DFT (PBE) predicts that an ultrathin sheet of I$_8$Pb$_3$Sn has an electron affinity (EA) of 3.9 eV. DFT (PBE) gives the (110) surface of thortveitite (Sc2Si2O7) (C2/m) (10.2 Å film) an electron affinity (EA) of 3.1 eV.